Calculations on the gas-phase EI fragmentation AlCl2(OH2) + e⁻ → [AlCl(OH2)]⁺ + Cl + 2e⁻ with r²SCAN-D4//ωB97X-D3(BJ) (remark: not checked against measurements) yield a thermochemical threshold energy at 0 K of 11.15 eV. With PBE0-D3(BJ)//ωB97X-D3(BJ), we obtain for the polar dissociation of an isolated PtCl3 molecule to PtCl2⁺ and Cl⁻ by electron impact (remark: not checked against measurements) a thermochemical threshold energy at 0 K of 8.79 eV. Calculations on the polar dissociation of an isolated WOCl4(C2H4) molecule to WCl4(C2H4)⁺ and O⁻ by electron impact with B2GP-PLYP-D3(BJ)//ωB97X-D3(BJ) (remark: not checked against measurements) yield a thermochemical threshold energy at 0 K of 12.58 eV. With B2GP-PLYP-D3(BJ)//ωB97X-D3(BJ), we obtain for the gas-phase dissociative electron attachment e⁻ + InCl2(NMe3) → InCl2⁻ + NMe3 (remark: not checked against measurements) a thermochemical threshold energy at 0 K of -2.14 eV. With B2GP-PLYP-D3(BJ)//ωB97X-D3(BJ), we obtain for the gas-phase ion-pair formation e⁻ + V(O)Me2 → V(O)Me⁺ + CH3⁻ + e⁻ (remark: not checked against measurements) a thermochemical threshold energy at 0 K of 10.17 eV. With B2GP-PLYP-D3(BJ)//ωB97X-D3(BJ), we obtain for the gas-phase ion-pair formation e⁻ + SiF3(NEtMe) → SiF2(NEtMe)⁺ + F⁻ + e⁻ (remark: not checked against measurements) a thermochemical threshold energy at 0 K of 10.53 eV. Calculations on formation of rearranged O2CH⁺ from Mg(O2CH) by electron impact in the gas phase (other products: Mg + 2e⁻) with PBE0-D3(BJ)//ωB97X-D3(BJ) (remark: not checked against measurements) yield a thermochemical threshold energy at 0 K of 11.28 eV. Calculations on dissociative electron capture by gaseous SnOBr to give SnO⁻ and atomic bromine with r²SCAN-D4//ωB97X-D3(BJ) (remark: not checked against measurements) yield a thermochemical threshold energy at 0 K of 0.83 eV. With r²SCAN-D4//ωB97X-D3(BJ), we obtain for the gas-phase dissociative electron attachment e⁻ + LuOF → LuO⁻ + F (remark: not checked against measurements) a thermochemical threshold energy at 0 K of 4.38 eV. Calculations on the polar dissociation of an isolated AlH(PH3) molecule to Al(PH3)⁺ and H⁻ by electron impact with PBE0-D3(BJ)//ωB97X-D3(BJ) (remark: not checked against measurements) yield a thermochemical threshold energy at 0 K of 7.76 eV. Calculations on the gas-phase dissociative ionization e⁻ + InCl2(OSiMe3) → InCl2⁺ + OSiMe3 + 2 e⁻ with r²SCAN-D4//ωB97X-D3(BJ) (remark: not checked against measurements) yield a thermochemical threshold energy at 0 K of 11.70 eV. Calculations on the S(O)H2 + O⁺ + 2e⁻ channel in the electron ionization of gas-phase SO2H2 with r²SCAN-D4//ωB97X-D3(BJ) (remark: not checked against measurements) yield a thermochemical threshold energy at 0 K of 18.18 eV. With B2GP-PLYP-D3(BJ)//ωB97X-D3(BJ), we obtain for the gas-phase dissociative ionization e⁻ + YCl2(OiPr) → YCl2⁺ + OiPr + 2 e⁻ (remark: not checked against measurements) a thermochemical threshold energy at 0 K of 11.77 eV. Calculations on the gas-phase ion-pair formation e⁻ + ZrEtCl3 → ZrCl3⁻ + C2H5⁺ + e⁻ with r²SCAN-D4//ωB97X-D3(BJ) (remark: not checked against measurements; a ground state's spin is unsure) yield a thermochemical threshold energy at 0 K of 9.65 eV. With ωB97M-V//ωB97X-D3(BJ), we obtain for the gas-phase dissociative electron attachment e⁻ + Y(OMe) → Y + OCH3⁻ (remark: not checked against measurements; an atom's spin-orbit lowering may be too small) a thermochemical threshold energy at 0 K of 3.60 eV. With CCSD(T)//ωB97X-D3(BJ), we obtain for the gas-phase dissociative electron attachment e⁻ + ZrFCl2 → ZrCl2 + F⁻ (remark: not checked against measurements) a thermochemical threshold energy at 0 K of 3.53 eV.